Computed values

HLE16 gives AgGaTe2 in I-42d a calculated widest DOS gap near the Fermi level E$_F$ of 0.993 eV and a calculated energy of the lowest unoccupied state relative to the highest occupied state of 0.993 eV. When it is measured, the band gap is 1.32 eV (chalcopyrite, 300 K).
rVV10 predicts that Se-site P (P$_{\mathrm{Se}}$) (next to 3 Zr) in Hf$_2$ZrSe$_2$Te$_4$ in P3m1 (1 in 8) has an average DOS within approximately ±0.4 eV of the Fermi level of 0.235 states/eV per atom.
AM05 predicts that tungsten hemiboride in I4/mcm has an average DOS within approximately ±0.4 eV of the Fermi level of 0.546 states/eV per atom.
EV93 gives the Ni$_4$GeSi(1 0 0) surface in Pmn2$_1$ (7.5 Å film) an average DOS within approximately ±0.2 eV of the Fermi level of 0.675 states/eV per atom.
PBEsol predicts that the FeCo$_5$(10-10) surface in P-3m1 (10.2 Å film) (remark: doubtful: the cells may differ in a second way, such as a distortion that only some of them made, so their differences needn't come from the stated change) has an average DOS within approximately ±0.2 eV of the Fermi level of 1.062 states/eV per atom, a spin polarisation in the vicinity of the Fermi level of -66.97 % and a largest single-site spin moment (m$_{max}$) of 2.596 Bohr magnetons.
rev-vdW-DF2 gives S-site As (As$_{\mathrm{S}}$) (site 2 of 3) in NbW$_3$S$_3$Se$_5$ in Pm (1 in 6) a substitution energy of 2.2 eV.
rev-vdW-DF2 gives Ta-site Cd (Cd$_{\mathrm{Ta}}$) (13-fold site) in Ta$_2$Se in P4/nmm (1 in 16) an average DOS within approximately ±0.4 eV of the Fermi level of 0.467 states/eV per atom.
r²SCAN gives Nb-site Hf (Hf$_{\mathrm{Nb}}$) in Nb$_2$Mo$_2$C$_3$ in C2/m (1 in 8) a substitution energy of -0.9 eV.